Simulation summary

crystal  system  method  remark  result
Si0.82P0.13Al0.05O2.04 glass  -  r²SCAN with HSE06's shift  a learned potential made the glass  calculated Tauc gap 7.476 eV; refractive index (633 nm) 1.474
Al0.4O0.6 glass  zinc dopant on an aluminum site, average over sites  HSE06  this method failed its lab check; a learned potential made the glass  trap level Et − Ev (0/−1) 0.89 eV; trap depth Ec − Et (0/−1) 4.57 eV
Sb26Si7Te67 glass  -  r²SCAN with HSE06's shift  a learned potential made the glass; this method failed a lab check: Tauc gap, between like materials  calculated Tauc gap 0.788 eV
amorphous Sn65In21Ga9Zn5 oxide  -  r²SCAN with HSE06's shift  a learned potential made the glass  refractive index (633 nm) 2.070